[RPBE//r²SCAN+rVV10] low-cristobalite SiO2(101) with 4.9 single silanol groups per square nanometre, reaction O-InMe2* + O3 → O-InMe(CH2-OOOH)* (oxidant's insertion; following O-H* + InMe3 → O-InMe2* + CH4; the grafted In is bonded to one O and one OH of the surface), surface cell area 1.63 nm² (remark: not checked against measurements; one determinant describes ozone poorly): transition state energy with respect to the isolated reactants = 0.87 eV, barrier for the reverse reaction = 2.14 eV